Calculated properties

LDA gives a neutral H interstitial in ScAgGa (space group P31m) (27-atom cell, from the pure elements) (remark: doubtful: it includes the strain energy of another functional's geometry) an E_f of -0.6 eV.
PBEsol predicts that Pb substituting for As in Rb2AsP2 (space group Fmmm) (1 in 6) (remark: doubtful) has a total spin moment per cell of 0.309 Bohr magnetons and a highest spin moment of any atom of 0.036 Bohr magnetons.
LDA predicts that a Ge-on-As substitution in Bi₄As₂S₃ (space group P-3m1) (substituted fraction x = 1/8) (remark: doubtful: it includes the strain energy of another functional's geometry) has a substitution energy E_sub of 1.1 eV.
rSCAN gives a neutral Zr vacancy in Mg3Zr2Ga3 (space group Pmmm) (32-atom cell) a density of states N(E) averaged over approximately EF ± 0.4 eV of 0.339 states/eV per atom.
PBEsol predicts that Al6N5P (space group R3) has an onset energy of strong light absorption (abs. coeff. 10/μm) of 3.891 eV, a 589 nm reflectivity of 19.42 %, a refractive index at 589 nm of 2.576, an extinction coefficient at 589 nm of 0.000, a refractive index at 193 nm of 2.979 and an extinction coefficient at 193 nm of 1.730.
PBEsol gives Nb₂VWC₃ (space group R3m) a lowest q = 0 optical phonon frequency ν_opt (minus sign if imaginary) of 99.47 cm^-1.
HSE06 predicts that Ca substituting for Ba in BaAg2Sn2 (space group I4/mmm) (1 in 5) has a substitution energy E_sub of 0.8 eV.
r²SCAN+D3(BJ) gives Zr₄N₄BrClI₂ (space group Fmm2) a volume of 23 Å³/atom.
r²SCAN gives a Ga-on-Al substitution in Ti₃Ir₂NiAl₃ (space group P-62m) (substituted fraction x = 1/9) a lattice parameter a of 7.114 angstrom, a length of lattice vector c of 3.016 angstrom, an average distance from the dopant site to its 2 nearest neighbors of 2.412 angstrom and a ΔV_atom/V_atom of -0.136 %.
HSE06 gives a C-on-N substitution (next to 3 Nb and 3 Zr) in HfZrNb₂N₄ (space group P-6m2) (substituted fraction x = 1/16) a substitution energy E_sub of 1.3 eV.
r²SCAN+rVV10 gives Mo₂Se₃Te (space group Pm) a volume of 23 Å³/atom.
PBEsol predicts that the (11-20) surface of TbTlSe2 (space group R-3m) (6.2 Å film) has an ionization potential of 4.1 eV.
r²SCAN+D3(BJ)-ATM gives an In-on-Ge substitution in MgLa₂GeO₆ (space group R-3) (substituted fraction x = 1/4) a total spin moment per cell of 1 Bohr magnetons and a highest spin moment of any atom of 0.072 Bohr magnetons.
r²SCAN gives an Ag-on-Mg substitution in MgCd₂HgS₄ (space group Pm) (substituted fraction x = 1/4) a substitution energy E_sub of 4.0 eV.
HISS predicts that the (11-20) surface of In5P4As (space group R-3m) (5.8 Å film) (remark: doubtful: it includes the strain energy of another functional's geometry) has a surface energy γ of 0.9 J m⁻².
r²SCAN+D3(BJ)-ATM gives a neutral In monovacancy (site 1 of 2) in Y₃Sc₂In₃N₈ (space group C2/m) (32-site supercell, all Δμ = 0 relative to the elemental phases) (remark: doubtful: it includes the strain energy of another functional's geometry) an E_f of 5.8 eV.